Task: estimate the r²SCAN result for Ba3SeO6 (space group R-3).
Answer: lattice parameter a 6.129 angstrom and unit-cell edge length c 14.61 angstrom

Task: estimate the r2SCAN+rVV10 result for Au-site Cu (Cu_Au) in Mg4La2PdAu (space group Amm2, #38) (1-in-4 replacement).
Answer: density of states within about 0.4 eV of the Fermi energy 0.564 states/eV per atom

Task: estimate the r2SCAN+D3(BJ) result for Sn2S2SeTe (space group Pm, #6).
Answer: E_f -0.38 eV per atom

Q: What does MACE-MPA-0 (machine-learned potential) give for a neutral O vacancy defect (Vac_O) (site 12 of 12) in CdGa5Al5O16 (space group Cm, #8) (27 atoms per supercell, pure elements as reference)?
A: The defect formation energy is 4.79 eV.

Task: estimate the r²SCAN result for the (001) Zr6NO2 surface (space group Pnnm, #58) (t_film = 19.4 Å).
Answer: γ_surf 1.83 J/m^2

Task: estimate the PET-OMat-S (machine-learned potential) result for TaTi3Rh4Cu16 (space group P-43m).
Answer: volume 12.9 Å³ per atom

In the lab, ZnSe (F-43m) shows an ionisation energy of 6.76 eV.
Task: estimate the DFT-LDA result for the (101) surface of ZnSe (space group P42/mnm) (10.4 Å film).
Answer: E_vac − E_VBM 5.90 eV

Q: What does N12 give for the (110) Sr4CaTe5 surface (space group I4/mmm, #139) (t_film = 6.6 Å)?
A: The E_vac − E_VBM is 4.35 eV.

Task: estimate the r2SCAN+SOC result for the (100) Cs2HfCl4Br2 surface (space group C2/m, #12) (t_film = 12.7 Å).
Answer: electron affinity χ 2.24 eV

Task: estimate the r²SCAN result for CuAl7 (space group Cm).
Answer: density of states within about 0.4 eV of the Fermi energy 0.333 states/eV per atom

Q: What does PET-OMAD-S+D3(BJ) (machine-learned potential) give for tellurium disulfide (TeS2) (space group C2, #5) (remark: doubtful: this method may have relaxed the cell to another structure than the given one)?
A: The G_VRH is 20.02 GPa and the Hill Young's modulus EH is 51.03 GPa.

Task: estimate the HSE06@PBE result for barium diselenide (BaSe2) (space group C2/c, #15).
Answer: calculated VBM–CBM gap 1.35 eV

Q: What does GGA-PBEsol give for Sr2CuO2ClBr (space group I4mm)?
A: The density of states within about 0.2 eV of the Fermi energy is 0.124 states/eV per atom, the G_VRH is 31.71 GPa, the Hill Young's modulus EH is 77.68 GPa, the stiffness matrix element C11 is 143.3 GPa, the stiffness matrix element C12 is 61.67 GPa and the stiffness matrix element C13 is 25.82 GPa.

Task: estimate the r²SCAN result for Na-site Ba (Ba_Na) in KNa2VO4 (space group I-42m, #121) (1-in-8 replacement).
Answer: substitutional energy 0.00 eV

Task: estimate the HSE result for a neutral O vacancy in Cs2TaOCl5 (space group I4mm) (36-atom cell) (remark: doubtful).
Answer: M_tot per cell 2 μB

Q: What does r²SCAN give for Ti-site vanadium (site 6 of 6) in Ti2CN (space group P3m1, #156) (1-in-24 replacement)?
A: The substitutional energy is 1.34 eV.